DFT results

Compound; Space group; Theory; Result
SnGe₃Si₂N₈; #166; r2SCAN; "unit-cell parameter a 5.788 Å; lattice parameter c 14.29 Å; mass density 6.067 g cm⁻³; nearest-neighbor distance averaged over all atoms 1.868 Å"
HfTaNi4Si4; Cmmm; r2SCAN; "unit-cell parameter a 5.149 Å; lattice parameter b 9.793 Å; lattice parameter c 5.146 Å; mass density 9.044 g cm⁻³; nearest-neighbor distance averaged over all atoms 2.352 Å; min. Ta–1NN distance 2.817 Å"
Zn₃Sc₆CdMg₂; #65; r2SCAN; "unit-cell parameter a 4.805 Å; lattice parameter b 14.41 Å; lattice parameter c 7.120 Å; mass density 4.224 g cm⁻³; nearest-neighbor distance averaged over all atoms 2.933 Å"
InGa2Al3As6; Pmm2; r2SCAN; "unit-cell parameter a 4.060 Å; lattice parameter b 12.19 Å; lattice parameter c 5.746 Å; mass density 4.582 g cm⁻³; nearest-neighbor distance averaged over all atoms 2.468 Å"